First-principles data

We ran r2SCAN+rVV10 on a free-standing Hf₀.₅Zr₀.₅O₂ slab (parent phase: monoclinic P21/c, orientation: (110), cation layers: 3) (clean surfaces, Hf and Zr occupying alternate lattice planes) (remark: the same calculation in HSE06 missed its lab check; it may have no barrier to the lower form; only metastable; the k-mesh can miss a band edge) and found that its depth of the bulk valence band maximum below the higher of the two surface vacuum levels is 5.98 eV and its IE from the bulk valence band edge (lower-E_vac face) is 5.94 eV.